{"compound": "orthorhombic Ag1 F3 Mn1", "space_group": "Pnma, #62", "method": "a study of an altermagnet's splitting in HSE06 (with r2SCAN+rVV10's k-mesh correction)", "remark": "from a coarse k-mesh", "mean altermagnetic splitting in HSE06 [eV]": 0.003}